Simulation summary

Compound & Space group & Case & Method & Remark & Quadrupolar coupling constant χ of oxygen-17 [MHz] & N↑ − N↓ in the atom's Voronoi cell [electrons] \\
\hline
monoclinic HfO2 & P21/c & Al on Hf's site next to Al on Hf's site, charge -1, spin 1/2, about C1 symmetry, nucleus: O with 1 Al at 1.95 Å and 2 Hf at 2.01 to 2.03 Å, 2.54 Å from the atom with the most spin & r²SCAN on HSE06 geometries & this charge is never the stable one & -0.63 & 0.041 \\